DFT results

Task: estimate the r2SCAN result for bromine substituting for carbon in 3C-SiC (space group No. 216) (in the q = +1 charge state).
Answer: displacement of Br from the lattice site 0.00 Å